Calculated properties

amorphous Hf₀.₇Ti₀.₃O₂/4H-SiC stack / r2SCAN with hybrid band edges (remark: a learned potential made the glass; this method failed a lab check: barrier for electrons) / band offset CBM(Hf₀.₇Ti₀.₃O₂) − CBM(4H-SiC) 0.166 eV